Crystal & Symmetry & measured & Theory & Remark & Formation energy [eV atom⁻¹] \\
\hline
PdCu2Al & P4/mmm & - & DFT-HSE06 & doubtful: it includes the strain energy of another functional's geometry & -0.48 \\
SrMgPd2Ga & I-4m2 & - & r2SCAN+rVV10 & - & -0.64 \\
Al4AsS3 & I4/mmm & - & PET-OMAD-S (machine-learned potential) & - & -0.58 \\
tetragonal lanthanum zirconium oxide (La$_6$Zr$_3$O$_2$) & I4/mmm, No. 139 & - & r2SCAN+rVV10 & - & -0.62 \\
rhombohedral ordered In$_{0.5}$Ga$_{0.5}$S & R3m, No. 160 & - & DFT (LDA) & - & -0.64 \\
alpha-tungstia & P4/ncc, No. 130 & WO3 (P21/c): formation enthalpy -201.45 kcal/mol (298 K, yellow form) & AM05 & - & -2.26 \\
hexagonal Li$_2$Ba$_2$PAs & P-6m2, No. 187 & - & SCAN+rVV10 & - & -1.13 \\
Ba3CaSe4 & Cmmm & - & PET-OMat-S+D3(BJ) (machine-learned potential) & - & -2.03 \\
Sc2SeTe & R-3m & - & SOGGA & - & -1.42 \\
tetragonal Ti-Au compound TiAu$_4$ & I4/m, No. 87 & - & DFT-r2SCAN & - & -0.31 \\
monoclinic copper scandium aluminum oxide (Cu$_3$ScAl$_2$O$_6$) & C2/m, No. 12 & - & DFT-PBEsol & - & -2.22 \\
monoclinic ordered Sn$_{0.1}$Si$_{0.3}$Ge$_{0.6}$ & Cm, No. 8 & - & SCAN & doubtful: it includes the strain energy of another functional's geometry & 0.06 \\
cubic manganese hexafluorozirconate & Fm-3m, No. 225 & - & DFT-r2SCAN & - & -3.61 \\
Cu2Al2Se3S & C2 & - & rev-vdW-DF2 & doubtful: it includes the strain energy of another functional's geometry & -0.71 \\
monoclinic La-Ag-In compound La$_2$AgIn$_3$ & Cm, No. 8 & - & r2SCAN+SOC & - & -0.62 \\
monoclinic cadmium mercury zinc sulfide (CdHg$_2$ZnS$_4$) & Cm, No. 8 & - & DFT (LDA) & - & -0.52 \\
Mo3Ta2NbC6 & P-3m1 & - & DFT-PBEsol & - & -0.30 \\
rhombohedral Sr-Ca-Rh-Mg compound Sr$_3$CaRh$_6$Mg$_2$ & R3m, No. 160 & - & TPSS & doubtful: it includes the strain energy of another functional's geometry & -0.22 \\
tetragonal SrSiN$_2$ & I-42d, No. 122 & - & DFT (LDA) & doubtful: it includes the strain energy of another functional's geometry & -1.51 \\
Sr2HfZrO6 & Pm & - & r2SCAN+rVV10 & - & -3.49 \\
triclinic H$_2$GaBr$_5$ & P1, No. 1 & - & PET-OMat-S+D3(BJ) (machine-learned potential) & - & -0.76 \\
GaAlNAs & Pmn21 & - & vdW-DF-C09 & doubtful: it includes the strain energy of another functional's geometry & -0.44 \\
Hf3InN & Pm-3m & - & DFT-HSE06 & - & -0.73 \\
rhombohedral silver copper chloride (AgCuCl$_6$) & R-3, No. 148 & - & SevenNet-l3i5 (machine-learned potential) & doubtful: it relaxed to a cell whose proportions differ from the given one's by over 8% & -0.21 \\